Simulation summary

aqueous Si-Ge scission with F⁻ as the etching species (SiH₂(OH)-Ge(GeH₃)₃ cluster for SiGe), plus 3 explicit H2O, etchant conc. 1 M, proceeding associatively
functional: r2SCAN-D4/SMD//B3LYP-D4
remark: this method missed its lab check; ωB97M-V's barriers for Ge and SiGe are far above those from measured etch rates
effective activation Gibbs energy at 25 °C (maximum rise above the lowest preceding minimum, reactants included): 45.1 kJ/mol
log10 of the per-bond transition state theory rate in s⁻¹ at 25 °C in 1 M etchant: 4.9

gaseous SnH2(tBu), name: (tert-butyl)dihydridotin
functional: B2GP-PLYP-D3(BJ)//ωB97X-D3(BJ)
remark: not checked against measurements
vertical ionization potential: 7.52 eV
adiabatic ionisation energy: 6.80 eV
VEA: 1.22 eV
AEA: 1.81 eV
vertical photodetachment energy of the anion: 2.21 eV

molybdenum diphosphide in Cmc2₁, at the r2SCAN equilibrium geometry, lattice constants ordered a < c < b
functional: r2SCAN with spin–orbit coupling
Fermi velocity averaged over the Fermi surface: 4.31 ×10⁵ m/s

clean ruthenium (0001) surface, reaction CH3O3S* → CH3O2S* + O* at a full inhibitor layer of methanesulfonic acid (bound by MeSO3H → CH3SO3* + ½ H2; 5.7 per nm²), 1.57 nm² supercell
functional: r2SCAN+rVV10
QTAIM charge of the reacting Ru atom at the transition state: 0.23 e
QTAIM charge of the reacting S atom at the transition state: 2.34 e
QTAIM charge of the reacting O atom at the transition state: -0.75 e

single copper adatom on Cu(100) under a 1.5% biaxial tensile strain
functional: transition-state theory on RPBE with r2SCAN+rVV10's prefactor
remark: not checked against measurements; the prefactor is assumed, and may be tenfold off
Γex per path for adatom exchange with a surface atom at 25 °C: 61 s⁻¹
Γex per path for adatom exchange with a surface atom at 100 °C: 9000 s⁻¹
Γex per path for adatom exchange with a surface atom at 250 °C: 2.7e+06 s⁻¹
Γex per path for adatom exchange with a surface atom at 400 °C: 6.3e+07 s⁻¹

alpha-quartz silicon(IV) oxide, N_O-Ga_Si complex, defect charge -1, C1 point symmetry
functional: RPBE at r2SCAN's lattice
length of the defect's N-Si bond: 1.701 Å

nickel (110) surface, bare before adsorption, with 8.8 × 10¹⁴ H atoms/cm² adsorbed, removal of one surface atom as Ni(g), 0.68 nm² surface cell
functional: r2SCAN+rVV10
remark: not checked against measurements; an upper bound; its electronic state is in doubt
ΔE_rem (minimum over sites found, any ligands supplied by the surface): 5.26 eV

cation-codoped polar orthorhombic HfO₂ containing Y (6.25% of cation sites) and Nb (6.25% of cation sites), (001) film, biaxial strain ε = -2%, one quasi-random cation arrangement in a Hf₂₈Y₂Nb₂O₆₄ cell
functional: DFT (PBEsol)
remark: not checked against measurements
lattice constant a: 5.131 Å
b: 4.929 Å
c-axis lattice constant: 5.124 Å

hafnium zirconate in Cmmm, Y_Zr, chemical potentials referenced to the elemental phases
functional: rev-vdW-DF2 with HSE06 band edges
remark: not checked against measurements
energy of defect formation with the Fermi level at the gap centre: 0.58 eV
most stable charge state with the Fermi level at midgap: -1 e

two H trapped at one O vacancy in amorphous Ga₂O₃, mean across sites
functional: HISS + transition-state theory with r2SCAN prefactors
remark: a learned potential made the glass; not checked against measurements
log10 k_hop(100 °C) in s⁻¹, minimum-Ea H migration between metal cations, defect charge 0: 0.9
log10 k_hop(250 °C) in s⁻¹, minimum-Ea H migration between metal cations, defect charge 0: 4.4
log10 k_hop(400 °C) in s⁻¹, minimum-Ea H migration between metal cations, defect charge 0: 6.3

Ti(NMe2)4 adsorbed on bare C54-TiSi2(001), molecular adsorption, coverage 0.64 nm⁻²
functional: r2SCAN+rVV10
remark: partly dissociated, with a bond stretched by over 18%; the thin slab distorts; the surface is metastable, as it has a lower form
sum of the net atomic Bader charges over the adsorbate: -0.43 e
Φ(with adsorbate) − Φ(without adsorbate): -0.62 eV

ferroelectric lithium metaniobate in R3c, Tiᵢ
functional: HSE06 hybrid DFT
remark: a lower state may be missing; less sure for a partly filled d or f shell; the host's gap is unsure; the guest may have taken a host atom's site; this method missed its lab check
transition level (3+/4+) above Ev: 3.63 eV
transition level (3+/4+) below Ec: 1.60 eV
triple donor level (2+/3+) above Ev: 4.31 eV
triple donor level (2+/3+) below Ec: 0.92 eV